Q: What does r2SCAN with HSE06 band edges give for erbium substituting for magnesium in MgZnO2 (#26) (ordered structure, atoms exchanged with the bulk elements) (remark: the guest's 4f shell is frozen; not checked against measurements)?
A: The E_form (EF at midgap) is -2.29 eV and the energetically most favorable charge state, Fermi level halfway between VBM and CBM is 1 e.

Q: What does HSE06 give for vanadium substituting for yttrium in rhombohedral yttrium oxyfluoride (using elemental reference phases for the atomic chemical potentials) (remark: a hybrid suits this metal reservoir poorly; not checked against measurements)?
A: The E_form (EF at midgap) is 3.67 eV, the energetically most favorable charge state, Fermi level halfway between VBM and CBM is 0.00 e, the E_f(q = +2, EF = E_VBM) is -1.66 eV, the E_f(q = +1, EF = E_VBM) is 0.60 eV, the E_f(q = 0, EF = E_VBM) is 3.67 eV and the E_f(q = -1, EF = E_VBM) is 8.50 eV.

Task: estimate the rev-vdW-DF2 with HSE06 band edges result for selenium substituting for phosphorus in InAl3P4 (#215) (ordered structure, atoms exchanged with the bulk elements) (remark: not checked against measurements).
Answer: E_form (EF at midgap) -0.23 eV and energetically most favorable charge state, Fermi level halfway between VBM and CBM 1 e

Q: What does r2SCAN with HSE06 band edges give for palladium substituting for silicon in silicon carbodiimide nitride (Si2CN4) (#41) (using elemental reference phases for the atomic chemical potentials) (remark: not converged with the cell's size; not checked against measurements)?
A: The E_form (EF at midgap) is 7.12 eV and the energetically most favorable charge state, Fermi level halfway between VBM and CBM is -1 e.